Simulation summary

+0.27%-strained Si containing 5×10¹⁶ Ga atoms/cm³
functional: effective-mass theory with HSE06 parameters and dopant level
remark: the next with an even envelope
energy difference between the ground state and the next level: 19.4 meV

Cd-doped InP (2×10¹⁶ cm⁻³) under +0.6% strain
functional: VASP (r²SCAN)
remark: the next with an even envelope
energy difference between the ground state and the next level: 28.2 meV